Relaxed structures from a DFT study of these cases:
- an N vacancy with added 2 H near the interface of Al2O3 on GaN(0001)
- an N vacancy near the interface of Al2O3 on GaN(0001)

They can include metastable forms and reference structures, such as a clean host or a free molecule. Learned potentials proposed many of the starting structures, and made any amorphous part.

A periodic cell (Al52Ga75H6N74O79, charge +3), relaxed in r2SCAN:
286
Lattice="11.4785 0 0 -0.4415 11.47 0 -0.3313 -0.3754 23.6772" pbc="T T T"
N 0.794 10.09 0.038
N 8.734 2.465 0.133
N 2.53 4.01 0.07
N 10.936 4.791 0.14
N 6.989 8.521 0.141
N 6.542 0.169 0.225
N 0.324 1.698 0.187
N 4.756 6.268 0.207
N 3.907 9.368 0.182
N 1.684 7.063 0.258
N 10.028 7.831 0.296
N 9.155 10.889 0.274
H 7.894 5.592 0.463
Ga 5.124 1.447 0.688
Ga 2.151 2.199 0.713
Ga 10.497 3.009 0.819
Ga 7.286 3.539 0.803
Ga 4.298 4.462 0.775
Ga 1.249 5.244 0.824
Ga 3.458 7.595 0.846
Ga 5.655 9.833 0.84
Ga 2.541 10.631 0.756
Ga 10.971 11.342 0.807
Ga 8.303 0.69 0.881
Ga 9.729 6.056 0.918
Ga 6.44 6.86 0.898
Ga 0.364 8.376 0.856
Ga 8.692 9.099 0.913
N 5.183 1.442 2.658
N 2.108 2.203 2.671
N 10.498 2.974 2.74
N 7.39 3.728 2.698
N 4.306 4.486 2.717
N 1.224 5.264 2.749
N 2.54 10.621 2.708
N 10.949 11.376 2.738
N 8.284 0.694 2.785
N 9.611 6.018 2.797
N 6.525 6.791 2.782
N 3.432 7.564 2.766
N 0.345 8.33 2.772
N 8.719 9.094 2.817
N 5.651 9.85 2.759
Ga 6.501 0.183 3.391
Ga 3.423 0.933 3.359
Ga 0.359 1.69 3.382
Ga 8.74 2.469 3.417
Ga 5.611 3.206 3.377
Ga 2.541 3.97 3.384
Ga 10.956 4.738 3.436
Ga 7.838 5.502 3.411
Ga 4.734 6.266 3.403
Ga 1.666 7.046 3.419
Ga 10.06 7.828 3.441
Ga 3.865 9.36 3.396
Ga 0.795 10.117 3.418
Ga 9.184 10.889 3.427
Ga 6.96 8.592 3.456
N 6.512 0.178 5.321
N 3.42 0.933 5.303
N 0.342 1.689 5.322
N 8.733 2.467 5.342
N 5.638 3.219 5.306
N 2.536 3.98 5.325
N 7.842 5.51 5.329
N 4.751 6.285 5.328
N 1.657 7.04 5.348
N 3.864 9.355 5.329
N 0.778 10.102 5.346
N 10.938 4.746 5.359
N 10.055 7.808 5.362
N 6.961 8.589 5.369
N 9.178 10.88 5.354
Ga 11.387 -0.089 6.009
Ga 8.279 0.674 5.988
Ga 5.178 1.439 5.969
Ga 2.099 2.195 5.989
Ga 10.507 2.956 6.002
Ga 7.398 3.73 5.983
Ga 4.307 4.494 5.953
Ga 1.224 5.259 6.009
Ga 9.607 6.021 5.994
Ga 6.521 6.795 5.977
Ga 3.423 7.568 5.972
Ga 0.344 8.321 6.01
Ga 8.74 9.095 6.007
Ga 5.625 9.871 5.988
Ga 2.537 10.625 5.987
N -0.084 -0.105 7.948
N 8.282 0.665 7.926
N 5.168 1.444 7.901
N 2.09 2.192 7.938
N 10.51 2.946 7.943
N 7.403 3.732 7.916
N 4.31 4.505 7.88
N 9.598 6.016 7.926
N 6.532 6.813 7.904
N 3.419 7.571 7.906
N 0.342 8.308 7.948
N 8.755 9.091 7.939
N 5.624 9.883 7.92
N 2.523 10.62 7.923
N 1.211 5.256 7.962
Ga 5.624 3.223 8.523
Ga 2.565 3.973 8.543
Ga 4.759 6.298 8.497
Ga 6.968 8.616 8.532
Ga 3.854 9.361 8.55
Ga 6.503 0.204 8.579
Ga 3.417 0.918 8.583
Ga 0.337 1.659 8.626
Ga 8.731 2.446 8.554
Ga 10.9 4.742 8.583
Ga 7.83 5.524 8.565
Ga 1.672 7.051 8.586
Ga 10.059 7.787 8.589
Ga 0.781 10.08 8.623
Ga 9.187 10.881 8.595
N 5.618 3.239 10.448
N 4.769 6.32 10.412
N 6.474 0.26 10.526
N 3.391 0.906 10.531
N 8.736 2.45 10.484
N 2.596 3.969 10.494
N 10.872 4.739 10.55
N 7.797 5.529 10.516
N 10.059 7.756 10.532
N 6.976 8.667 10.458
N 3.845 9.373 10.481
N 9.207 10.893 10.535
N 0.327 1.624 10.606
N 1.693 7.021 10.562
N 0.787 10.015 10.581
Ga 7.387 3.714 11.041
Ga 1.22 5.207 10.998
Ga 2.106 2.196 11.14
Ga 10.473 2.923 11.134
Ga 4.369 4.556 11.057
Ga 6.497 6.867 11.069
Ga 3.482 7.59 11.084
Ga 8.765 9.115 11.081
Ga 5.62 9.929 11.067
Ga 8.272 0.673 11.193
Ga 5.113 1.515 11.181
Ga 9.529 6.019 11.232
Ga 0.332 8.229 11.239
Ga 2.525 10.596 11.209
Ga -0.518 11.267 11.307
H 8.318 0.63 12.728
O 1.112 4.995 12.831
O 6.556 7.39 12.838
O 7.322 3.331 12.859
O 4.824 4.797 12.89
O 3.888 7.531 12.887
O 9.065 8.985 12.913
O 5.316 10.034 12.878
O 4.674 1.974 12.98
O 1.834 2.385 12.971
O 10.425 2.988 13.08
O 9.012 6.146 13.079
O 0.223 7.837 13.136
O -0.255 10.706 13.115
O 2.539 10.8 13.088
Al 8.122 7.692 13.623
Al 5.627 3.324 13.72
Al 0.582 3.517 13.743
Al 5.282 8.428 13.787
Al 8.755 2.886 13.866
Al 4.074 6.078 13.88
Al 0.876 6.374 13.901
Al 10.574 9.194 14.04
Al 4.138 10.932 13.956
Al 2.987 2.313 14.329
Al 1.14 11.065 14.326
O 2.47 6.177 14.716
O 8.701 1.337 14.774
O -0.268 5.304 14.846
Al 9.385 5.733 14.789
O 6.957 8.642 14.837
O 4.14 3.584 14.93
O 5.59 0.487 14.992
O 9.64 7.624 15.025
O 4.264 9.449 14.976
O 8.992 4.052 15.136
O 5.072 6.855 15.091
O 0.487 0.729 15.238
O 3.138 0.691 15.163
O 6.688 2.989 15.194
O 0.692 9.529 15.242
O 9.453 10.248 15.246
O 1.452 3.1 15.279
Al 10.204 0.508 15.38
Al 7.059 1.205 15.575
O 7.594 5.994 15.676
Al 7.927 9.693 15.905
Al 6.501 7.343 16.102
Al 7.485 4.255 16.215
Al 2.534 6.541 16.434
Al 4.539 0.863 16.466
Al 0.694 2.045 16.587
Al 4.266 3.961 16.627
Al -0.075 5.22 16.629
O 7.245 11.123 16.57
Al 4.118 9.214 16.661
O 10.381 1.559 16.804
O 0.815 6.731 16.77
Al 9.565 7.676 16.824
O 2.702 8.223 16.875
Al 0.958 8.847 16.86
O 9.826 5.944 17.064
O 7.968 8.332 17.069
O 6.161 1.498 17.197
O 5.866 4.548 17.211
O 3.812 2.376 17.251
O 3.183 5.204 17.395
O 5.376 8.108 17.36
O 0.153 3.7 17.488
O 10.728 8.797 17.49
O 4.017 10.798 17.479
O 8.536 3.874 17.723
Al 9.519 2.467 17.995
Al 7.119 0.392 18.065
O 1.533 1.443 18.142
O 1.53 9.799 18.444
O 8.483 1.199 18.749
Al 9.111 5.409 18.657
Al 3.173 2.279 18.876
Al 5.772 4.666 18.955
Al 5.066 7.714 19.049
Al 10.248 9.298 19.124
Al 1.525 -0.059 19.153
O 9.551 7.17 19.319
O 5.906 10.852 19.293
O -0.641 11.028 19.251
Al 0.315 3.493 19.353
O 2.148 3.686 19.406
Al 2.908 5.338 19.36
O 4.636 6.037 19.372
O 8.68 10.14 19.427
Al 4.088 10.678 19.358
O 10.548 2.232 19.459
O 10.698 4.962 19.518
O 1.641 6.642 19.454
O 3.755 8.84 19.466
Al 9.869 0.515 19.647
O 3.378 0.611 19.607
O 7.439 5.151 19.558
Al 1.933 8.454 19.642
O 4.829 3.325 19.674
Al -0.218 6.679 19.886
Al 7.093 9.716 19.877
O 6.503 8.101 19.952
O 0.093 8.51 20.099
H 8.204 6.989 20.625
O 1.562 -0.274 21.12
Al 7.438 4.371 21.12
O 6.92 2.597 21.27
O 0.54 3.606 21.329
O 3.08 5.151 21.314
O 3.986 10.658 21.343
O 9.318 0.633 21.406
Al 5.157 3.025 21.53
O 2.033 8.658 21.469
O 3.434 2.3 21.576
O 9.049 3.843 21.607
O 10.881 6.337 21.646
O 8.084 6.995 21.613
Al 3.144 0.468 21.66
O 5.832 4.828 21.694
O 7.206 9.779 21.658
Al 2.24 3.655 21.844
O 4.822 7.662 21.758
O 10.042 9.285 21.772
Al 0.485 9.609 21.764
Al 10.664 4.557 21.924
Al 6.593 8.093 21.895
Al 8.478 2.115 21.954
Al 4.483 5.933 22.023
Al 3.652 9.03 21.998
Al 8.759 10.467 22.131
Al 9.724 7.557 22.159
H -0.013 1.31 22.843
H 6.235 -0.28 22.883
H 1.348 6.72 22.915
N 3.074 0.515 23.643
N 5.271 2.855 23.633

A periodic cell (Al52Ga75H6N74O79, net moment 1 μB), relaxed in r2SCAN:
286
Lattice="11.4785 0 0 -0.4415 11.47 0 -0.3313 -0.3754 23.6772" pbc="T T T"
N 0.785 10.109 0.034
N 8.754 2.43 0.104
N 2.547 4.01 0.073
N 11.03 4.786 0.138
N 6.531 0.192 0.233
N 0.332 1.697 0.198
H 8.571 5.024 0.209
N 4.647 6.32 0.2
N 6.932 8.582 0.167
N 3.885 9.39 0.197
N 1.645 7.088 0.266
N 10.05 7.855 0.302
N 9.151 10.874 0.292
H 6.881 5.37 0.465
Ga 5.136 1.488 0.67
Ga 2.154 2.21 0.702
Ga 7.334 3.708 0.684
Ga 2.527 10.651 0.748
Ga 10.477 3.031 0.776
Ga 4.323 4.492 0.755
Ga 1.266 5.252 0.814
Ga 3.42 7.615 0.842
Ga 0.33 8.391 0.849
Ga 5.645 9.862 0.839
Ga 10.956 11.35 0.804
Ga 8.302 0.721 0.856
Ga 9.64 6.029 0.862
Ga 6.452 6.837 0.894
Ga 8.666 9.071 0.908
N 5.179 1.467 2.663
N 2.109 2.222 2.674
N 10.501 2.992 2.728
N 7.399 3.748 2.681
N 4.309 4.513 2.721
N 2.531 10.646 2.713
N 10.947 11.393 2.745
N 8.284 0.71 2.782
N 1.236 5.281 2.757
N 9.632 6.04 2.804
N 6.486 6.845 2.835
N 3.412 7.593 2.778
N 0.342 8.356 2.783
N 8.71 9.108 2.829
N 5.635 9.886 2.775
Ga 3.428 0.958 3.347
Ga 5.639 3.239 3.338
Ga 6.5 0.214 3.374
Ga 0.35 1.715 3.361
Ga 8.727 2.504 3.376
Ga 2.552 3.991 3.369
Ga 10.953 4.761 3.407
Ga 7.831 5.534 3.357
Ga 4.726 6.297 3.396
Ga 1.655 7.065 3.412
Ga 10.053 7.831 3.42
Ga 3.858 9.382 3.387
Ga 0.79 10.135 3.412
Ga 9.174 10.903 3.407
Ga 6.943 8.616 3.451
N 6.513 0.2 5.324
N 3.421 0.951 5.306
N 0.344 1.705 5.32
N 8.738 2.484 5.333
N 5.64 3.24 5.299
N 2.537 3.995 5.327
N 7.843 5.533 5.318
N 4.74 6.303 5.343
N 3.861 9.373 5.337
N 10.944 4.758 5.359
N 1.654 7.057 5.358
N 10.056 7.828 5.364
N 6.961 8.616 5.385
N 0.779 10.12 5.355
N 9.18 10.898 5.354
Ga 4.31 4.509 5.939
Ga 11.386 -0.07 5.997
Ga 8.284 0.697 5.968
Ga 5.182 1.464 5.953
Ga 2.099 2.213 5.976
Ga 10.506 2.973 5.985
Ga 7.404 3.754 5.954
Ga 1.223 5.272 5.998
Ga 9.606 6.036 5.969
Ga 6.523 6.811 5.955
Ga 3.42 7.585 5.968
Ga 0.339 8.337 6.001
Ga 8.742 9.112 5.995
Ga 5.625 9.893 5.978
Ga 2.539 10.645 5.981
N 8.289 0.678 7.921
N 5.172 1.459 7.899
N 2.093 2.207 7.937
N 10.516 2.959 7.944
N 7.41 3.748 7.906
N 4.311 4.518 7.88
N 9.604 6.029 7.921
N 6.537 6.824 7.902
N 3.421 7.585 7.914
N 8.762 9.102 7.941
N 5.626 9.895 7.921
N 2.528 10.637 7.928
N -0.079 -0.088 7.952
N 1.216 5.268 7.968
N 0.344 8.322 7.952
Ga 8.734 2.461 8.541
Ga 5.632 3.241 8.508
Ga 2.569 3.984 8.542
Ga 4.765 6.309 8.491
Ga 6.972 8.626 8.52
Ga 3.858 9.374 8.547
Ga 6.509 0.215 8.563
Ga 3.42 0.939 8.581
Ga 0.345 1.675 8.627
Ga 10.901 4.756 8.578
Ga 7.839 5.537 8.557
Ga 1.674 7.065 8.581
Ga 10.062 7.796 8.589
Ga 0.785 10.093 8.616
Ga 9.19 10.891 8.586
N 5.628 3.255 10.436
N 4.778 6.325 10.414
N 6.487 0.258 10.511
N 3.397 0.926 10.534
N 8.74 2.459 10.477
N 2.601 3.976 10.501
N 7.812 5.538 10.52
N 10.068 7.759 10.541
N 6.985 8.672 10.453
N 3.852 9.382 10.485
N 9.214 10.895 10.533
N 0.342 1.636 10.619
N 10.876 4.748 10.554
N 1.698 7.034 10.564
N 0.798 10.024 10.579
Ga 7.391 3.724 11.042
Ga 1.226 5.218 10.994
Ga 10.477 2.931 11.133
Ga 4.375 4.561 11.065
Ga 6.509 6.874 11.068
Ga 3.489 7.594 11.085
Ga 8.771 9.116 11.09
Ga 5.631 9.93 11.064
Ga 8.279 0.679 11.179
Ga 5.139 1.521 11.167
Ga 2.119 2.212 11.184
Ga 0.338 8.241 11.249
Ga 2.535 10.614 11.204
Ga 9.535 6.024 11.265
Ga -0.513 11.275 11.3
H 8.318 0.64 12.714
O 1.126 5.018 12.825
O 6.581 7.384 12.835
O 4.766 1.924 12.949
O 7.314 3.353 12.861
O 4.782 4.778 12.911
O 3.888 7.518 12.887
O 9.074 8.966 12.919
O 5.338 10.009 12.88
O 1.831 2.432 13.022
O 10.406 2.991 13.071
O 9.038 6.135 13.124
O -0.249 10.702 13.095
O 2.556 10.828 13.087
O 0.231 7.848 13.155
Al 5.606 3.295 13.728
Al 8.142 7.671 13.652
Al 0.526 3.579 13.775
Al 5.299 8.396 13.802
Al 8.733 2.88 13.86
Al 4.044 6.075 13.903
Al 0.859 6.373 13.917
Al 4.163 10.906 13.942
Al 10.573 9.19 14.064
Al 1.138 11.119 14.298
Al 2.864 2.365 14.477
O 2.444 6.195 14.747
O 8.67 1.323 14.756
O -0.267 5.223 14.804
O 6.971 8.623 14.847
Al 9.363 5.732 14.89
O 5.548 0.465 15.015
O 4.118 3.567 14.966
O 4.255 9.425 14.972
O 8.975 4.018 15.139
O 5.085 6.861 15.065
O 9.664 7.628 15.084
O 3.066 0.724 15.208
O 0.44 0.771 15.175
O 6.659 2.953 15.2
O 0.724 9.608 15.226
O 9.453 10.241 15.218
O 1.384 3.131 15.338
Al 10.166 0.495 15.362
Al 7.037 1.164 15.591
O 7.541 5.944 15.645
Al 7.967 9.639 15.934
Al 6.511 7.32 16.117
Al 7.465 4.21 16.229
Al 4.512 0.838 16.502
Al 2.443 6.502 16.491
Al 0.648 1.973 16.625
Al -0.111 5.065 16.602
O 7.256 11.084 16.559
Al 4.298 3.945 16.678
Al 4.09 9.163 16.662
O 10.347 1.437 16.834
O 2.611 8.219 16.848
O 9.763 5.824 16.9
O 0.761 6.522 16.872
Al 0.991 9.083 16.882
Al 9.637 7.617 16.99
O 7.984 8.267 17.068
O 6.159 1.437 17.213
O 3.816 2.36 17.287
O 5.895 4.503 17.269
O 3.218 5.203 17.394
O 5.35 8.063 17.353
O 10.777 8.905 17.425
O 0.025 3.559 17.486
O 3.993 10.753 17.467
O 8.517 3.807 17.715
Al 9.555 2.44 18.009
Al 7.146 0.347 18.082
O 1.514 1.395 18.123
O 1.558 9.848 18.472
Al 9.104 5.36 18.579
O 8.495 1.177 18.75
Al 3.296 2.317 18.979
Al 5.846 4.631 19.047
O 9.687 7.198 18.962
Al 5.082 7.678 19.066
Al 10.278 9.316 19.1
Al 1.537 -0.026 19.203
O 2.138 3.682 19.343
O 8.682 10.11 19.346
O 5.918 10.767 19.262
O -0.631 11.029 19.302
Al 0.311 3.477 19.371
O 10.706 4.963 19.396
Al 2.935 5.319 19.377
O 4.662 6.002 19.371
O 3.751 8.804 19.428
Al 4.097 10.645 19.368
O 10.553 2.209 19.494
O 7.5 5.232 19.517
O 1.674 6.634 19.461
O 3.403 0.595 19.593
Al 9.86 0.503 19.682
O 4.822 3.302 19.667
Al 1.941 8.44 19.652
Al -0.208 6.662 19.801
Al 7.125 9.653 19.873
O 6.519 8.051 19.954
O 0.103 8.493 20.062
O 1.577 -0.287 21.128
O 6.744 2.122 21.302
O 0.535 3.652 21.295
O 3.098 5.12 21.294
Al 7.621 5.127 21.285
O 3.973 10.619 21.328
O 9.311 0.62 21.409
O 3.395 2.287 21.512
O 10.757 6.31 21.536
O 2.028 8.646 21.471
Al 5.248 2.959 21.563
O 8.938 3.905 21.562
O 5.885 4.816 21.613
O 7.259 9.713 21.641
Al 3.159 0.46 21.676
O 4.818 7.642 21.743
O 10.013 9.237 21.737
O 7.988 6.809 21.799
Al 0.467 9.59 21.771
Al 8.34 2.133 21.909
Al 2.239 3.649 21.864
Al 6.614 8.039 21.922
Al 10.616 4.529 21.958
Al 4.49 5.903 22.043
Al 3.652 9.005 22.023
Al 9.614 7.501 22.165
Al 8.765 10.466 22.153
H 6.233 -0.222 22.89
H -0.022 1.299 22.854
H 1.325 6.741 22.923
N 3.075 0.521 23.643
N 5.226 2.845 23.62

A periodic cell (Al52Ga75H6N74O79, net moment 1 μB), relaxed in r2SCAN:
286
Lattice="11.4785 0 0 -0.4415 11.47 0 -0.3313 -0.3754 23.6772" pbc="T T T"
N 2.499 4.036 0.111
N 6.998 8.506 0.133
N 0.824 10.141 0.113
N 0.317 1.723 0.222
N 8.714 2.473 0.152
N 10.866 4.836 0.167
N 4.822 6.266 0.212
N 3.906 9.367 0.199
N 6.537 0.154 0.262
N 1.707 7.074 0.274
N 10.097 7.89 0.283
N 9.155 10.903 0.302
Ga 5.153 1.472 0.696
Ga 2.15 2.215 0.728
Ga 7.299 3.838 0.713
Ga 10.448 3.047 0.817
Ga 4.315 4.477 0.766
Ga 1.175 5.27 0.83
Ga 9.416 6.098 0.816
Ga 6.755 6.607 0.85
Ga 3.526 7.561 0.844
Ga 5.686 9.783 0.839
Ga 2.574 10.647 0.797
Ga 10.96 11.368 0.841
Ga 8.29 0.735 0.89
Ga 0.382 8.384 0.873
Ga 8.699 9.083 0.895
N 5.186 1.44 2.682
N 2.11 2.204 2.695
N 7.395 3.715 2.737
N 4.309 4.484 2.729
N 2.555 10.626 2.748
N 8.288 0.687 2.808
N 10.497 2.978 2.758
N 1.224 5.269 2.766
N 9.622 6.025 2.805
N 6.531 6.786 2.809
N 3.441 7.561 2.777
N 0.362 8.339 2.798
N 8.728 9.09 2.818
N 5.658 9.842 2.773
N 10.952 11.383 2.774
Ga 6.506 0.177 3.384
Ga 3.435 0.944 3.369
Ga 0.351 1.707 3.387
Ga 8.723 2.48 3.407
Ga 5.64 3.212 3.364
Ga 2.548 3.982 3.374
Ga 10.937 4.76 3.414
Ga 7.85 5.495 3.407
Ga 4.768 6.269 3.381
Ga 1.677 7.046 3.415
Ga 10.062 7.804 3.418
Ga 6.965 8.561 3.434
Ga 3.88 9.351 3.397
Ga 0.801 10.12 3.427
Ga 9.178 10.879 3.423
N 6.513 0.175 5.334
N 3.422 0.935 5.325
N 0.345 1.691 5.341
N 5.637 3.217 5.323
N 2.537 3.981 5.335
N 4.753 6.283 5.337
N 3.869 9.352 5.345
N 8.739 2.46 5.362
N 10.942 4.744 5.37
N 7.849 5.508 5.358
N 1.662 7.039 5.361
N 10.062 7.809 5.368
N 6.967 8.588 5.376
N 0.783 10.104 5.367
N 9.181 10.876 5.369
Ga 4.311 4.494 5.946
Ga 11.387 -0.088 6.008
Ga 8.283 0.673 5.984
Ga 5.185 1.441 5.969
Ga 2.102 2.199 5.99
Ga 10.506 2.96 6.002
Ga 7.402 3.729 5.978
Ga 1.222 5.257 6.004
Ga 9.611 6.021 5.988
Ga 6.527 6.791 5.968
Ga 3.43 7.561 5.969
Ga 0.343 8.318 6.005
Ga 8.744 9.088 6
Ga 5.634 9.866 5.983
Ga 2.545 10.625 5.989
N 8.282 0.66 7.938
N 5.17 1.442 7.914
N 2.091 2.192 7.949
N 7.405 3.73 7.929
N 4.309 4.504 7.889
N 9.603 6.016 7.938
N 6.534 6.81 7.913
N 3.419 7.568 7.916
N 8.758 9.084 7.948
N 5.626 9.879 7.929
N 2.527 10.621 7.937
N -0.084 -0.104 7.961
N 10.512 2.946 7.961
N 1.212 5.255 7.975
N 0.341 8.306 7.956
Ga 5.625 3.224 8.522
Ga 2.566 3.973 8.549
Ga 4.761 6.296 8.498
Ga 6.969 8.611 8.533
Ga 6.502 0.198 8.582
Ga 3.418 0.923 8.59
Ga 0.341 1.66 8.633
Ga 8.731 2.443 8.556
Ga 10.899 4.743 8.592
Ga 7.835 5.524 8.568
Ga 1.671 7.05 8.587
Ga 10.06 7.782 8.599
Ga 3.857 9.356 8.552
Ga 0.783 10.076 8.619
Ga 9.185 10.873 8.593
N 4.769 6.318 10.419
N 6.469 0.251 10.535
N 3.39 0.914 10.545
N 8.733 2.445 10.493
N 5.617 3.242 10.451
N 2.593 3.968 10.505
N 7.803 5.528 10.531
N 6.974 8.662 10.465
N 3.844 9.367 10.49
N 9.202 10.88 10.538
N 0.332 1.622 10.623
N 10.869 4.739 10.568
N 1.688 7.023 10.57
N 10.059 7.748 10.551
N 0.789 10.011 10.58
Ga 7.383 3.713 11.047
Ga 1.22 5.209 11.005
Ga 10.472 2.92 11.141
Ga 4.366 4.557 11.07
Ga 6.497 6.862 11.08
Ga 3.478 7.581 11.096
Ga 8.759 9.102 11.1
Ga 5.618 9.918 11.08
Ga 8.27 0.664 11.192
Ga 5.118 1.52 11.195
Ga 2.108 2.203 11.18
Ga 2.526 10.599 11.201
Ga 9.525 6.015 11.279
Ga 0.329 8.23 11.256
Ga -0.524 11.26 11.296
H 8.312 0.609 12.726
O 1.133 5.013 12.838
O 6.557 7.376 12.845
O 7.306 3.342 12.867
O 4.788 4.8 12.903
O 3.856 7.502 12.901
O 9.049 8.949 12.928
O 5.302 9.997 12.892
O 4.701 1.979 12.978
O 1.828 2.425 13.012
O 10.409 2.991 13.079
O 9.02 6.126 13.134
O -0.271 10.68 13.088
O 2.534 10.815 13.081
O 0.211 7.838 13.165
Al 5.605 3.334 13.736
Al 8.115 7.659 13.668
Al 0.54 3.564 13.78
Al 5.268 8.384 13.812
Al 8.739 2.891 13.861
Al 4.015 6.057 13.926
Al 0.844 6.366 13.926
Al 4.128 10.896 13.961
Al 10.545 9.176 14.067
Al 1.118 11.109 14.278
Al 2.92 2.37 14.428
O 8.668 1.333 14.751
O -0.277 5.226 14.817
O 2.416 6.204 14.776
Al 9.348 5.732 14.903
O 6.94 8.624 14.855
O 5.56 0.457 14.998
O 4.117 3.637 14.963
O 4.215 9.418 14.982
O 0.435 0.775 15.135
O 8.961 4.018 15.148
O 5.061 6.856 15.074
O 9.626 7.622 15.099
O 3.092 0.721 15.18
O 6.638 2.972 15.211
O 0.696 9.614 15.233
O 9.432 10.234 15.21
Al 10.161 0.485 15.341
O 1.413 3.119 15.327
Al 7.037 1.177 15.575
O 7.515 5.946 15.653
Al 7.945 9.639 15.934
Al 6.477 7.321 16.127
Al 7.458 4.212 16.254
Al 4.52 0.845 16.484
Al 2.41 6.495 16.522
Al 0.661 1.962 16.59
Al -0.147 5.049 16.616
O 7.263 11.098 16.565
Al 4.322 3.977 16.685
Al 4.043 9.169 16.669
O 10.364 1.383 16.829
O 9.73 5.803 16.903
O 0.739 6.481 16.94
O 2.563 8.222 16.864
Al 0.95 9.093 16.89
Al 9.572 7.588 17.02
O 7.937 8.274 17.08
O 6.162 1.456 17.192
O 3.834 2.376 17.245
O 5.909 4.526 17.326
O 3.227 5.215 17.409
O 5.302 8.073 17.354
O 10.729 8.876 17.424
O -0.021 3.518 17.462
O 3.972 10.768 17.465
O 8.523 3.775 17.721
Al 9.63 2.445 17.988
Al 7.165 0.4 18.066
O 1.563 1.395 18.074
O 1.523 9.869 18.473
Al 9.082 5.303 18.615
O 8.52 1.199 18.764
Al 3.265 2.322 18.912
O 9.582 7.118 18.977
Al 5.828 4.648 19.123
Al 5.027 7.714 19.066
Al 10.294 9.365 19.086
Al 1.544 0.008 19.196
O 2.133 3.689 19.325
O 5.896 10.879 19.27
O -0.615 11.046 19.286
Al 0.322 3.48 19.398
O 10.731 4.949 19.356
Al 2.927 5.33 19.392
O 4.646 6.033 19.385
O 3.706 8.846 19.444
O 8.69 10.111 19.395
Al 4.077 10.681 19.363
O 10.642 2.159 19.459
O 1.689 6.645 19.477
O 3.389 0.629 19.603
O 7.526 5.119 19.637
Al 9.886 0.52 19.682
O 4.795 3.268 19.658
Al 1.885 8.456 19.656
Al -0.215 6.636 19.76
O 6.442 8.18 19.936
Al 7.09 9.767 19.892
O 0.049 8.432 19.98
H 8.255 7.255 20.483
O 1.564 -0.188 21.155
O 6.923 2.613 21.336
O 0.557 3.686 21.316
Al 7.581 4.437 21.329
O 3.071 5.158 21.322
O 3.964 10.66 21.341
O 9.338 0.594 21.413
O 9.229 3.563 21.393
O 8.207 7.436 21.443
O 5.766 4.811 21.526
O 10.809 6.302 21.517
O 1.974 8.733 21.471
O 3.393 2.325 21.57
Al 5.177 3.03 21.582
Al 3.16 0.506 21.705
O 4.802 7.684 21.745
O 7.173 9.889 21.661
O 10.155 9.376 21.775
Al 2.228 3.688 21.907
Al 6.592 8.171 21.909
Al 0.506 9.74 21.883
Al 8.478 2.067 21.968
Al 10.598 4.527 21.967
Al 4.499 5.933 22.037
Al 3.625 9.036 22.019
Al 9.816 7.608 22.157
Al 8.774 10.462 22.165
H 8.206 5.38 22.487
H 6.251 -0.283 22.921
H -0.03 1.329 22.878
H 1.364 6.723 22.93
N 5.225 2.831 23.626
N 3.081 0.525 23.671
